Computed values

According to r²SCAN+rVV10//rev-vdW-DF2, metal–ligand bond cleavage on Ru(10-11) (Ru(cyclo[CCHCHCHCHCH])(chd)* → Ru(chd)* + cyclo[CCHCHCHCHCH]*) (chd: 1,3-cyclohexadiene) (remark: the same calculation in rev-vdW-DF2 missed its lab check) has an activation barrier from the adsorbed reactant of 0.72 eV.
At the r²SCAN+rVV10 level, a bilayer of α-In2Se3 (fourfold side down) on α-In2Se3 (fourfold side up) with its upper layer shifted 5/12 of the cell's long diagonal from AcBbA AbBcA stacking (at -4% biaxial strain, sites lettered from the bottom, anions in capitals, AcBbA BcCaB is at 1/3) (remark: not checked against measurements; a layer's own planes slip at some shifts, so it may keep its form only by symmetry) shows an energy relative to AcBbA BcCaB stacking of 7.43 meV per unit cell, an interlayer spacing between the facing atomic planes of 3.241 Å and an electrostatic potential step (vacuum above minus below) of -2.6 mV.
At the DD-r²SCAN level, a Rh(Zn) center in wurtzite ZnO (P6_3mc, No. 186) (net spin 1 μB at charge +2 and 2 μB at charge +1) (remark: such values missed their lab check) shows a vertical emission energy if radiative (electron capture at charge +2) of 1.23 eV, a vertical photoionization energy (electron release from charge +1) of 3.28 eV, a vertical emission energy if radiative (hole capture at charge +1) of 0.07 eV and a vertical photoionization energy (hole release from charge +2) of 2.12 eV.
According to DFT-HSE06, a Zn(Al) center in sapphire (Al2O3) (charge 0, spin 1/2, about C1 symmetry, nucleus: Al with 6 O at 1.85 to 1.96 Å, 1.89 Å from the atom with the most spin) (remark: the isotropic part lacks core polarization) has an isotropic ²⁷Al hyperfine coupling a of -11.4 MHz and an axial ²⁷Al hyperfine coupling b (A∥ = a + 2b) of 0.48 MHz.